| Compound | Symmetry | Theory | ΔE_f [eV atom⁻¹] |
|---|---|---|---|
| SnZn₂SeTe₂ | #164 | r²SCAN | -0.29 |